{"compound": "tantalum molybdenum carbide (TaMoC₂)", "space_group": "P6̄m2, no. 187", "method": "SevenNet-l3i5 (machine-learned potential)", "remark": "without LO-TO splitting", "highest phonon wavenumber at q = 0 (without LO–TO splitting) [cm-1]": 641}
{"compound": "B₂PN", "space_group": "Cm, no. 8", "method": "AM05", "harmonic average of the effective mass of holes over crystal directions [m₀]": 0.467}